DFT results

With DFT (PBEsol), we obtain for randomly placed Pd atoms on W sites in W (space group Im-3m) (12.0 per 100 lattice sites) an electronic density of states at the Fermi energy, N(EF) of 0.64 states/(eV atom).
With LDA on PBEsol geometries, we obtain for randomly placed Ru atoms on Mo sites in Mo (space group Im-3m, #229) (6.0 defects per 100 lattice sites) an electronic density of states at the Fermi energy, N(EF) of 0.77 states/(eV atom).
Calculations on a free-standing 1.78 nm thick (0001) film of Re (space group P6_3/mmc, #194) (8-atomic-layer-thick film) with DFT (r2SCAN) yield an electronic density of states at the Fermi energy, N(EF) of 0.534 states/(eV atom).
With DFT (PBEsol), we obtain for randomly placed W atoms on Al sites in Al (space group Fm-3m, #225) (12.0 defects per 100 lattice sites) an electronic density of states at the Fermi energy, N(EF) of 0.43 states/(eV atom).
Calculations on a free-standing 0.87 nm thick (110) film of Ru2Al3 (space group I4/mmm, #139) (4-atomic-layer-thick film) with PBEsol on rescaled r2SCAN geometries yield an electronic density of states at the Fermi energy, N(EF) of 0.455 states/(eV atom).
Calculations on a free-standing 0.82 nm diameter [0001] nanowire of VSi2 (space group P6_222, #180) (27-atom V9Si18 repeat unit) with DFT (r2SCAN) (remark: magnetic here, unlike the bulk, perhaps spuriously) yield an electronic density of states at the Fermi energy, N(EF) of 0.388 states/(eV atom).
Calculations on randomly placed As atoms on Cu sites in Cu (space group Fm-3m, #225) (2.9 defects per 100 lattice sites) with LDA on PBEsol geometries yield an electronic density of states at the Fermi energy, N(EF) of 0.29 states/(eV atom).
With DFT (PBEsol), we obtain for randomly placed Ge atoms on Al sites in NiAl (space group Pm-3m) (25.0 per 100 lattice sites, or 50% of the Al sites) an electronic density of states at the Fermi energy, N(EF) of 0.33 states/(eV atom).